Formula	Case	Functional	Remark	Result
the gas-phase ligand exchange HfH3(CH3O) + BH3 → HfH4 + BH2OCH3	-	ωB97X-D3(BJ)	-	ΔS_rxn at 298 K and 1 bar -8.5 J/(mol K); zero-point vibrational energy contribution to the heat of reaction 3.2 kJ mol⁻¹
protolytic ligand substitution of ScBr3(g) with CH3CH(CH3)OH(g) that produces Sc(CH3CH(CH3)O)Br2(g) and releases HBr(g)	-	ωB97X-D3(BJ)	-	ΔS_rxn at 298 K and 1 bar -9.2 J/(mol K); zero-point vibrational energy contribution to the heat of reaction -12.1 kJ mol⁻¹
abstraction reaction TaCl5 + GeH3 → TaCl4 + GeH3Cl in the gas phase	-	ωB97X-D3(BJ)	-	ΔS_rxn at 298 K and 1 bar 18.6 J/(mol K); zero-point vibrational energy contribution to the heat of reaction 7.2 kJ mol⁻¹
gas-phase oxidative addition Rh(EtCp) + HF → RhH(EtCp)F	-	ωB97X-D3(BJ)	-	ΔS_rxn at 298 K and 1 bar -157.3 J/(mol K); zero-point vibrational energy contribution to the heat of reaction 6.2 kJ mol⁻¹
the gas-phase protolysis SnCl2 + CH3C(O)OH → Sn(CH3C(O)O)Cl + HCl	-	ωB97X-D3(BJ)	-	ΔS_rxn at 298 K and 1 bar -28.1 J/(mol K); zero-point vibrational energy contribution to the heat of reaction -12.1 kJ mol⁻¹
bimolecular gas-phase abstraction step H + Nb(CH3)3Cl2 → Nb(CH2)(CH3)2Cl2 + H2	-	ωB97X-D3(BJ)	a species has a lower, rearranged form	ΔS_rxn at 298 K and 1 bar 29.5 J/(mol K); zero-point vibrational energy contribution to the heat of reaction -7.7 kJ mol⁻¹
gas-phase ligand exchange Sc(Me-amd)Cp2 + BH3 → ScHCp2 + BH2N(C(CH3)(NCH3))(CH3)	Me-amd: N,N'-dimethylacetamidinate	ωB97X-D3(BJ)	-	ΔS_rxn at 298 K and 1 bar 23.2 J/(mol K); zero-point vibrational energy contribution to the heat of reaction 5.4 kJ mol⁻¹
gas-phase oxidative addition Cu(hfac) + HI → CuH(hfac)I	hfac: hexafluoroacetylacetonate	ωB97X-D3(BJ)	a species has a lower, rearranged form; a species is a high-lying triplet, not what would really form	ΔS_rxn at 298 K and 1 bar -114.1 J/(mol K); zero-point vibrational energy contribution to the heat of reaction 0.6 kJ mol⁻¹
vapor-phase protolysis InCp + HBr → InBr + C5H6	-	ωB97X-D3(BJ)	-	ΔS_rxn at 298 K and 1 bar 22.7 J/(mol K); zero-point vibrational energy contribution to the heat of reaction 11.6 kJ mol⁻¹
the gas-phase reaction Hf(NEt2)(OMe)3 → Hf(OMe)3 + NEt2	-	PBE0-D3(BJ)	not checked against measurements	entropy of reaction at 298 K and 1 bar 193 J/(mol K)
silylation channel of the gas-phase SiH2I2 + SiHCl3 reaction leading to SiHI2SiCl3 + H2	-	ωB97X-D3(BJ)	-	ΔS_rxn at 298 K and 1 bar -45.5 J/(mol K); zero-point vibrational energy contribution to the heat of reaction -15.3 kJ mol⁻¹
gas-phase reaction Ru(C2H5)Cp(CO)2 + Si(NH2)(OSiH3)3 → Ru(NH2)Cp(CO)2 + Si(OSiH3)3(CH2CH3)	second reactant: a molecular model of an amino group on oxide; surface modeled: silicon oxynitride	ωB97X-D3(BJ)	-	ΔS_rxn at 298 K and 1 bar 7.1 J/(mol K); zero-point vibrational energy contribution to the heat of reaction -0.5 kJ mol⁻¹
gas-phase abstraction Ir(MeCp)(chd) + F → Ir(cyclo[CH2CHCHCHCHCH])(MeCp) + HF	chd: 1,3-cyclohexadiene	ωB97X-D3(BJ)	-	ΔS_rxn at 298 K and 1 bar 24.5 J/(mol K); zero-point vibrational energy contribution to the heat of reaction -13.7 kJ mol⁻¹
the gas-phase protolysis ReCl5 + N2H4 → Re(NH2NH)Cl4 + HCl	-	ωB97X-D3(BJ)	-	ΔS_rxn at 298 K and 1 bar -4.7 J/(mol K); zero-point vibrational energy contribution to the heat of reaction -10.8 kJ mol⁻¹
the gas-phase oxidative addition Rh(acac) + GeH4 → RhH(GeH3)(acac)	acac: acetylacetonate	ωB97X-D3(BJ)	a ground state's spin is unsure; a species has a lower, rearranged form; the bond is only partly broken in the product	ΔS_rxn at 298 K and 1 bar -151.7 J/(mol K); zero-point vibrational energy contribution to the heat of reaction 8.5 kJ mol⁻¹
gas-phase reaction SiHCl3 + CH3C(O)OH → SiCl3OC(CH3)(O) + H2	-	ωB97X-D3(BJ)	-	ΔS_rxn at 298 K and 1 bar -50.4 J/(mol K); zero-point vibrational energy contribution to the heat of reaction -21.3 kJ mol⁻¹
vapor-phase exchange reaction of RuCl2(CO)3 with SiH3N(CH3)2 yielding Ru(N(CH3)2)Cl(CO)3 and SiH3Cl	-	ωB97X-D3(BJ)	-	ΔS_rxn at 298 K and 1 bar -25.4 J/(mol K); zero-point vibrational energy contribution to the heat of reaction 1.4 kJ mol⁻¹
gas-phase reaction WF5I + HI → WF4I2 + HF	-	ωB97X-D3(BJ)	-	ΔS_rxn at 298 K and 1 bar -12.4 J/(mol K); zero-point vibrational energy contribution to the heat of reaction 5.4 kJ mol⁻¹
the gas-phase ligand exchange VOCl3 + SiH2I2 → VOCl2I + SiH2ClI	-	ωB97X-D3(BJ)	-	ΔS_rxn at 298 K and 1 bar 15.3 J/(mol K); zero-point vibrational energy contribution to the heat of reaction 0.4 kJ mol⁻¹
gas-phase protolysis Mo(N(CH3)2)4 + (CH3)2NNH2 → Mo(CH3N(CH3)NH)(N(CH3)2)3 + HN(CH3)2	-	ωB97X-D3(BJ)	-	ΔS_rxn at 298 K and 1 bar -10.7 J/(mol K); zero-point vibrational energy contribution to the heat of reaction 4.1 kJ mol⁻¹
gas-phase ligand exchange Cu(dmap)2 + SiH(CH3)3 → CuH(dmap) + Si(CH3)3(OCH(CH2N(CH3)2)(CH3))	dmap: 1-dimethylamino-2-propoxide	ωB97X-D3(BJ)	-	ΔS_rxn at 298 K and 1 bar 37.5 J/(mol K); zero-point vibrational energy contribution to the heat of reaction -4.1 kJ mol⁻¹
gas-phase ligand-exchange reaction PtHCl(CO)2 + AlH3 → PtH2(CO)2 + AlH2Cl	-	ωB97X-D3(BJ)	-	ΔS_rxn at 298 K and 1 bar 10.9 J/(mol K); zero-point vibrational energy contribution to the heat of reaction 4.4 kJ mol⁻¹
the gas-phase protolysis Al(CH3)F2 + HF → AlF3 + CH4	-	ωB97X-D3(BJ)	-	ΔS_rxn at 298 K and 1 bar -19.3 J/(mol K); zero-point vibrational energy contribution to the heat of reaction 6.0 kJ mol⁻¹
gas-phase oxidative addition of GeH4 to the cyclooctadiene complex Pt(CH3)2(cod), yielding PtH(GeH3)(CH3)2(cod)	cod: 1,5-cyclooctadiene	ωB97X-D3(BJ)	the path may end in a higher isomer of the product	ΔS_rxn at 298 K and 1 bar -158.6 J/(mol K); zero-point vibrational energy contribution to the heat of reaction 14.4 kJ mol⁻¹